First-principles data

Formula  Symmetry  Theory  Result  observed
stibioclaudetite (SbAsO3)  P21/c  r²SCAN+rVV10  ρ 5.00 g/cc; energy relative to competing phases 36 meV/atom; cohesion energy 4.23 eV per atom  -
NaCaPt2P2  P-3m1  DFT (PBE)  ρ 6.94 g/cc; energy relative to competing phases 5 meV/atom; cohesion energy 4.33 eV per atom; density of states at the Fermi energy 0.58 per eV per atom  -
NbGeAs  P4/nmm  r²SCAN+rVV10  ρ 7.88 g/cc; energy relative to competing phases 3 meV/atom; cohesion energy 5.17 eV per atom; density of states at the Fermi energy 0.30 per eV per atom  -
LiHSe  R3m  DFT (PBE)  ρ 2.35 g/cc; energy relative to competing phases 59 meV/atom; cohesion energy 2.75 eV per atom  -
pyrite-type ZnSe2  -  r²SCAN+rVV10  ρ 6.01 g/cc; energy relative to competing phases 107 meV/atom; cohesion energy 2.81 eV per atom  -
Ba2HgBr6  P31m  r²SCAN+rVV10  ρ 5.21 g/cc; cohesion energy 3.31 eV per atom  -
K2P2O5F2  C2/c  r²SCAN+rVV10  ρ 2.61 g/cc; energy relative to competing phases 2 meV/atom; cohesion energy 4.89 eV per atom  -
CsIn3GaAs2  Imm2  DFT (r2SCAN)  ρ 5.21 g/cc; energy relative to competing phases 90 meV/atom; density of states at the Fermi energy 0.36 per eV per atom  -
CaPt2B  P6222  DFT (r2SCAN)  ρ 11.27 g/cc; energy relative to competing phases -11 meV/atom; cohesion energy 5.77 eV per atom; density of states at the Fermi energy 0.42 per eV per atom  -
KNaTe  Pnma  DFT (r2SCAN)  ρ 3.09 g/cc; energy relative to competing phases -39 meV/atom; cohesion energy 2.61 eV per atom  -
scheelite LiYF4  -  DFT (r2SCAN)  ρ 4.00 g/cc; energy relative to competing phases -10 meV/atom; cohesion energy 5.59 eV per atom  density 3.99 g/cm³ (tetragonal, single crystal, undoped)
BaCu2  Cmcm  DFT (r2SCAN)  ρ 4.75 g/cc; cohesion energy 3.21 eV per atom; density of states at the Fermi energy 0.534 per eV per atom  -
BaNb2O6  P-31m  rev-vdW-DF2  ρ 4.97 g/cc  BaNb2O6 (phase not stated): density 5.44 g/cm³
YZnPO  R-3m  DFT (r2SCAN)  ρ 5.09 g/cc; energy relative to competing phases -39 meV/atom; cohesion energy 5.04 eV per atom  -
ScP3  Im-3  DFT (r2SCAN)  ρ 2.65 g/cc; cohesion energy 4.10 eV per atom; density of states at the Fermi energy 0.486 per eV per atom  -
PbSeO4  I41/a  DFT (r2SCAN)  ρ 6.75 g/cc; energy relative to competing phases 11 meV/atom; cohesion energy 3.82 eV per atom  PbSeO4 (P21/c): density 6.37 g/cm³ (293 K)
Mo2BC  Cmcm  r²SCAN+rVV10  ρ 8.67 g/cc; energy relative to competing phases 64 meV/atom; cohesion energy 6.80 eV per atom; density of states at the Fermi energy 0.36 per eV per atom  density 8.74 g/cm³ (from unit cell)
NaOCN  P63mc  DFT (r2SCAN)  ρ 1.94 g/cc; cohesion energy 5.12 eV per atom  -
Li2MgMnO4  C2/m  r²SCAN+U  ρ 3.76 g/cc; energy relative to competing phases 31 meV/atom  -
Ge2TeO6  P-31m  DFT (r2SCAN)  ρ 6.22 g/cc; energy relative to competing phases 114 meV/atom; cohesion energy 4.46 eV per atom  -
CdTiGeO5  Cc  DFT (r2SCAN)  ρ 5.42 g/cc; cohesion energy 5.24 eV per atom  -
LiInSi2As4  Pc  r²SCAN+rVV10  ρ 4.36 g/cc; energy relative to competing phases 5 meV/atom; cohesion energy 3.57 eV per atom  -
CaGe2As2S2  P-3m1  r²SCAN+rVV10  ρ 3.92 g/cc; energy relative to competing phases 67 meV/atom; cohesion energy 4.00 eV per atom  -
VSbO4  P21/m  r²SCAN+D4  ρ 4.21 g/cc; energy relative to competing phases 35 meV/atom  VSbO4 (P42/mnm): density 5980 kg/m³, or 5.98 g/cm³
Ta4NiH5  I-4m2  DFT (r2SCAN)  ρ 13.70 g/cc; energy relative to competing phases 84 meV/atom; cohesion energy 4.94 eV per atom; density of states at the Fermi energy 0.43 per eV per atom  -
KPb2SbTe4  C2/m  r²SCAN+rVV10  ρ 6.47 g/cc; energy relative to competing phases 11 meV/atom; cohesion energy 3.03 eV per atom  -
ThIn  Pbcm  DFT (r2SCAN)  ρ 10.05 g/cc; energy relative to competing phases 61 meV/atom; cohesion energy 4.53 eV per atom; density of states at the Fermi energy 1.06 per eV per atom  -
rock-salt PaAs  -  DFT (r2SCAN)  ρ 10.52 g/cc; energy relative to competing phases -166 meV/atom; cohesion energy 5.83 eV per atom; density of states at the Fermi energy 0.82 per eV per atom  -
RbTlBr3  Fm-3m  r²SCAN+rVV10  ρ 4.62 g/cc; energy relative to competing phases 60 meV/atom; cohesion energy 2.73 eV per atom  -
CsNbF6  R-3  r²SCAN+rVV10  ρ 4.12 g/cc; energy relative to competing phases -39 meV/atom; cohesion energy 5.06 eV per atom  -
RbKSe  P-62m  r²SCAN+rVV10  ρ 3.12 g/cc; energy relative to competing phases 68 meV/atom; cohesion energy 2.72 eV per atom  -
AlB2-type CaSi2  P6/mmm  DFT (r2SCAN)  ρ 2.62 g/cc; density of states at the Fermi energy 0.527 per eV per atom  CaSi2 (R-3m): density 2.5 g/cm³ (298 K)